Sr3Be2O3Te2 (R32, no. 155) by HSE => calculated minimum direct band gap 3.62 eV, calculated band-gap energy (incl. SOC) 3.04 eV, mass density 4.27 g/cc, energy relative to the most stable decomposition products 5 meV atom⁻¹